Computed values

Within SOGGA, a neutral Pt vacancy in FePtCu (space group Imm2) (27-atom cell, from the pure elements) (remark: doubtful: it includes the strain energy of another functional's geometry) is found to have an E$_{form}$ of 2.78 eV.
A neutral $\mathrm{v_{Ga}}$ center (site 1 of 2) in As$_{2}$Ga$_{3}$InP$_{2}$ (space group Amm2) (supercell size: 32 atoms, reference: pure elements) was studied in r2SCAN+D3(BJ)-ATM (remark: doubtful), where its E$_{form}$ equals 3.98 eV.
Within PET-OMat-S (machine-learned potential), a neutral $\mathrm{v_{Ga}}$ center (9-fold site) in CoGa$_{5}$ (space group I4/mcm) (Co-rich limit, 24-atom supercell) is found to have an E$_{form}$ of 0.39 eV.
A neutral $\mathrm{v_{In}}$ center (site 1 of 4) in In$_{4}$S$_{3}$Te (space group Pm) (supercell size: 32 atoms, reference: pure elements) was studied in r2SCAN, where its E$_{form}$ equals 3.44 eV.
Within r2SCAN, a neutral $\mathrm{As_{Ga}}$ center (next to 4 Sb) in AsGa$_{2}$InSb$_{2}$ (space group P3m1) (supercell size: 24 atoms, reference: pure elements) is found to have an E$_{form}$ of 1.66 eV.
A neutral $\mathrm{v_{As}}$ center (site 4 of 6) in Al$_{3}$As$_{3}$InP (space group P3m1) (supercell size: 48 atoms, reference: pure elements) was studied in MACE-MPA-0 (machine-learned potential), where its E$_{form}$ equals 3.70 eV.
Within r2SCAN, a neutral $\mathrm{v_{Hf}}$ center (next to 7 Hf, 4 Ni and 4 Ta) in Hf$_{3}$Ni$_{2}$Ta (space group Fmm2) (supercell size: 36 atoms, reference: pure elements) is found to have an E$_{form}$ of 2.09 eV.
Within PBEsol, a neutral $\mathrm{v_{Se}}$ center (4-fold site) in Cs$_{2}$Li$_{2}$Se$_{4}$Th (space group C2/m) (supercell size: 27 atoms, reference: pure elements) is found to have an E$_{form}$ of 4.42 eV.
Within PBEsol, a neutral $\mathrm{v_{Pt}}$ center (site 2 of 5) in Pt$_{14}$RhW (space group P4/mmm) (supercell size: 32 atoms, reference: pure elements) is found to have an E$_{form}$ of 0.96 eV.
Within LDA, a neutral $\mathrm{v_{As}}$ center (site 2 of 4) in AlAs$_{4}$Ga$_{4}$Sb (space group R3m) (supercell size: 30 atoms, reference: pure elements) (remark: doubtful: it includes the strain energy of another functional's geometry) is found to have an E$_{form}$ of 4.11 eV.
Within PBEsol, a neutral Sn-on-Rh antisite in Sr2Rh3Sn (space group R-3m) (24-atom cell, from the pure elements) is found to have an E$_{form}$ of -0.15 eV.
Within WC, a neutral $\mathrm{v_{Sc}}$ center in Ga$_{2}$InN$_{4}$Sc (space group R$\bar{3}$m) (supercell size: 32 atoms, reference: pure elements) (remark: doubtful: it includes the strain energy of another functional's geometry) is found to have an E$_{form}$ of 8.81 eV.
Within PBEsol, a neutral $\mathrm{v_{Fe}}$ center (site 1 of 2) in FeLa (space group P6$_{3}$/mmc) (Fe-rich limit, 32-atom supercell) is found to have an E$_{form}$ of 1.17 eV.
Within MS0, a neutral $\mathrm{v_{W}}$ center (4-fold site) in B$_{2}$W$_{3}$ (space group P4/mbm) (W-rich limit, 30-atom supercell) (remark: doubtful: it includes the strain energy of another functional's geometry) is found to have an E$_{form}$ of 1.24 eV.
Within r2SCAN, a neutral O interstitial in K2NaTlI4 (space group P2/m) (32-atom cell, from the pure elements) is found to have an E$_{form}$ of 0.45 eV.
Within r2SCAN, a neutral $\mathrm{v_{F}}$ center in CdF$_{6}$Rh (space group R$\bar{3}$) (supercell size: 32 atoms, reference: pure elements) is found to have an E$_{form}$ of 3.20 eV.